Calculated properties

We ran r2SCAN on the O_N–H_i complex in wurtzite gallium(III) nitride (P6_3mc, #186) (charge 0) (remark: such values missed their lab check, which had only other elements) and found that its initial-state contribution to the Ga 2p XPS binding-energy shift from the pristine crystal, averaged over 2 atoms 1.6 Å from the defect centre is 0.12 eV, its initial-state contribution to the Ga 2p XPS binding-energy shift from the pristine crystal, averaged over 2 atoms 2.7 Å from the defect centre is 0.25 eV, its Ga 2p XPS binding energy shift from the pristine host (initial-state approximation, one atom 2.8 Å away from the defect center) is 0.03 eV, its Ga 2p XPS binding energy shift from the pristine host (initial-state approximation, one atom 2.9 Å away from the defect center) is -0.14 eV and its initial-state contribution to the Ga 2p XPS binding-energy shift from the pristine crystal, averaged over 2 atoms 3.8 Å from the defect centre is -0.01 eV.
When the B_Ga–O_As complex in zinc-blende gallium(III) arsenide (charge -1) is calculated with r2SCAN (remark: such values missed their lab check, which had only other elements; one k-point can split like atoms by about 0.3 eV), the Ga 2p XPS binding energy shift from the pristine host (initial-state approximation, one atom 6.0 Å away from the defect center) is -0.36 eV.
We ran r2SCAN on a H_i center in cubic gallium(III) phosphide (charge -1) (remark: such values missed their lab check, which had only other elements) and found that its Ga 2p XPS binding energy shift from the pristine host (initial-state approximation, one atom 1.7 Å away from the defect center) is -0.80 eV, its initial-state contribution to the Ga 2p XPS binding-energy shift from the pristine crystal, averaged over 3 atoms 2.4 Å from the defect centre is -0.38 eV, its phosphorus 2p initial-state chemical shift in binding energy, referenced to the perfect lattice and averaged over the 3 atoms in the lower-valued of 2 distinct sets lying 2.8 Å from the centre of the defect is -0.48 eV, its mean P 2p BE shift vs. defect-free bulk in the initial-state approximation (3 atoms 2.8 Å from the defect centre, higher-valued of 2 groups at this distance) is -0.30 eV, its P 2p XPS binding energy shift from the pristine host (initial-state approximation, one atom 4.4 Å away from the defect center) is -0.64 eV and its initial-state contribution to the Ga 2p XPS binding-energy shift from the pristine crystal, averaged over 4 atoms 4.5 Å from the defect centre is -0.30 eV.
We ran r2SCAN on a Ta_Ga center in monoclinic IGZO (P2/m, #10) (Ga and Zn ordered in rows, charge +2) (remark: such values missed their lab check, which had only other elements) and found that its Ga 2p XPS binding energy shift from the pristine host (initial-state approximation, one atom 3.3 Å away from the defect center) is 0.96 eV, its initial-state contribution to the Zn 2p XPS binding-energy shift from the pristine crystal, averaged over 2 atoms 3.3 Å from the defect centre is 0.96 eV, its initial-state contribution to the Ga 2p XPS binding-energy shift from the pristine crystal, averaged over 2 atoms 3.4 Å from the defect centre is 0.78 eV, its initial-state contribution to the Zn 2p XPS binding-energy shift from the pristine crystal, averaged over 4 atoms 3.4 Å from the defect centre is 0.81 eV and its In 3d XPS binding energy shift from the pristine host (initial-state approximation, one atom 3.7 Å away from the defect center) is 0.65 eV.
When N on O's site next to N on O's site in β-Ga2O3 (C2/m) (charge +2, on the O site with 3 Ga at 1.84 to 1.94 Å) is calculated with r2SCAN (remark: such values missed their lab check, which had only other elements), the initial-state contribution to the Ga 2p XPS binding-energy shift from the pristine crystal, averaged over 2 atoms 2.3 Å from the defect centre is 0.97 eV, the initial-state contribution to the Ga 2p XPS binding-energy shift from the pristine crystal, averaged over 2 atoms 2.5 Å from the defect centre is 0.92 eV, the initial-state contribution to the Ga 2p XPS binding-energy shift from the pristine crystal, averaged over 2 atoms 3.1 Å from the defect centre is 0.62 eV and the initial-state contribution to the Ga 2p XPS binding-energy shift from the pristine crystal, averaged over 2 atoms 3.5 Å from the defect centre is 1.13 eV.
We ran r2SCAN on an O_As center in CuAu-type In0.5Ga0.5As (In and Ga in alternate (001) planes (the real alloy is mostly random), charge +1) (remark: such values missed their lab check, which had only other elements; one k-point can split like atoms by about 0.3 eV) and found that its Ga 2p XPS binding energy shift from the pristine host (initial-state approximation, one atom 1.9 Å away from the defect center) is 0.32 eV, its initial-state contribution to the In 3d XPS binding-energy shift from the pristine crystal, averaged over 2 atoms 2.2 Å from the defect centre is 0.70 eV, its Ga 2p XPS binding energy shift from the pristine host (initial-state approximation, one atom 3.7 Å away from the defect center) is 0.71 eV and its initial-state contribution to the In 3d XPS binding-energy shift from the pristine crystal, averaged over 2 atoms 4.4 Å from the defect centre is 0.07 eV.